Computed values

At the PBEsol+SOC level, a (0001)-oriented film of Pt₃Ag₂ (about 12 Å thick, with nickel in place of the outermost platinum) shows a work function Φ of 5.04 eV.

According to PBEsol+DMFT, a 2D slab of rhombohedral Pt₃PdS₈ (R3̄m) (2L) has a largest lasting magnetic moment of any d shell in the paramagnetic regime of 0.009 μB and a largest instantaneous d-shell magnetic moment of 1.011 μB.

According to r2SCAN meta-GGA, v_Ni[0] (next to 4 Se and 2 Te) in a sheet of ordered NiTe₀.₅Se₁.₅ (calculated in a cell of 36 atoms) has a density of states within about 0.4 eV of the Fermi energy of 0.443 states/eV per atom.

At the r2SCAN meta-GGA level, v_Si[0] (5-fold site) in tetragonal ordered LaNi₂Ge₀.₅Si₁.₅ (P4̄m2) (calculated in a cell of 30 atoms) shows a density of states within about 0.4 eV of the Fermi energy of 0.563 states/eV per atom.